First-principles data

r²SCAN ΔSCF on r²SCAN+rVV10 geometries gives a surface Si atom (bonded to 4 O, and to O of the adsorbate; 1.5 Å below the adsorbate-free surface's top heavy atom) beside intact adsorbed O3 on dehydrated amorphous SiO2 with strained, exposed Si sites and 1.4 free OH/nm² (adsorbed at a surface density of 0.69 × 10¹⁴ per cm²) (remark: its lab check passed, but had no case like this; one small patch, and a learned potential made the glass; the surface is metastable, as it has a lower form; less sure, as electrons probably drifted into a level that the hole pulls down) a BE(Si 2p3/2) relative to E_vac of the surface prior to adsorption (single-line experimental calibration) of 109.53 eV, a Si 2p3/2 relative binding energy (substrate line set to zero) of 0.72 eV and a Si 2p3/2 core-level shift from the substrate line (final-state part only) of -0.19 eV.
PBEsol ΔSCF on r²SCAN+rVV10 geometries predicts that a surface Si atom (bonded to 3 Si, and to Cl of the adsorbate; 1.6 Å below the adsorbate-free surface's top heavy atom) beside reacted ZrCl4 (split into Cl3FZr (with F from the slab, on F) and Cl (on Si)) on F-capped Si(111) with F bonded 1:1 to the top-layer Si atoms (adsorbed at a surface density of 0.87 × 10¹⁴ per cm²) (remark: its lab check passed, but had no case like this; an idealized termination; other products may be lower) has a BE(Si 2p3/2) relative to E_vac of the surface prior to adsorption (single-line experimental calibration) of 106.73 eV and a Si 2p3/2 relative binding energy (substrate line set to zero) of 0.67 eV.
HSE06 ΔSCF on r²SCAN+rVV10 geometries predicts that a surface Si atom (bonded to 3 N, and to O of the adsorbate; 0.2 Å above the adsorbate-free surface's top heavy atom) beside intact adsorbed H2O on bare β-Si3N4 (10-10) surface (adsorbed at a surface density of 0.76 × 10¹⁴ per cm²) (remark: its lab check passed, but had no case like this) has a BE(Si 2p3/2) relative to E_vac of the surface prior to adsorption (single-line experimental calibration) of 108.66 eV and a Si 2p3/2 relative binding energy (substrate line set to zero) of 1.22 eV.
HSE06 ΔSCF on r²SCAN+rVV10 geometries gives a surface Si atom (bonded to 2 Ge, and to 2 O of the adsorbate; 1.2 Å below the adsorbate-free surface's top heavy atom) beside intact adsorbed RuO4 on Si0.5Ge0.5(100)-(2×1), with one Cl on each dimer atom (coverage 0.82 per nm²) (remark: its lab check passed, but had no case like this; one random arrangement of the alloy; at best metastable, as a reacted form is lower; a bond of the surface opens) a BE(Si 2p3/2) relative to E_vac of the surface prior to adsorption (single-line experimental calibration) of 106.69 eV and a Si 2p3/2 relative binding energy (substrate line set to zero) of 1.26 eV.
RPBE ΔSCF on r²SCAN+rVV10 geometries gives a surface Si atom (bonded to 4 Ni and Si, and to N of the adsorbate; 0.2 Å above the adsorbate-free surface's top heavy atom) beside intact adsorbed HfCp(NMe2)3 on bare NiSi (010) substrate (Pnma axes, b < a, c) (adsorbed at a surface density of 0.44 × 10¹⁴ per cm²) (remark: its lab check passed, but had no case like this; the thin slab distorts; the surface is metastable, as it has a lower form) a Si 2p3/2 binding energy (referenced to the Fermi level, calibrated to one measured line) of 100.07 eV and a Si 2p3/2 relative binding energy (substrate line set to zero) of 0.40 eV.